crystal & symmetry & system & method & remark & result \\
\hline
Zr$_5$Cd & P4/mmm, No. 123 & - & WC & - & density of states N(E) averaged over approximately E$_F$ ± 0.2 eV 1.177 states/eV per atom \\
CuZnGe & F-43m, No. 216 & - & vdW-DF3-opt1 & without LO-TO splitting & highest optical phonon frequency at Γ 206 1/cm \\
Zr$_2$CoSi$_2$ & C2/m, No. 12 & uniaxial strain ε = -1% along [100] & r²SCAN & without LO-TO splitting & highest optical phonon frequency at Γ 423 1/cm \\
LaRuRhAs$_2$ & I-4m2, No. 119 & - & vdW-DF2 & - & density of states N(E) averaged over approximately E$_F$ ± 0.2 eV 0.642 states/eV per atom \\
CdZn7Te8 & P3m1 & - & PET-MAD-S 1.6+D3(BJ) (machine-learned potential) & - & K$_0$ 48 GPa \\
CuHg$_2$GaTe$_3$S & Cm, No. 8 & - & GGA-PBEsol & - & average volume per atom 28.0 Å3/atom \\
Y2ScN3 & Immm & - & r2SCAN+D3(BJ)+SOC & - & calculated bandgap 0.47 eV \\
Sn3SbO4F3 & R3 & - & r²SCAN & - & calculated bandgap 2.82 eV \\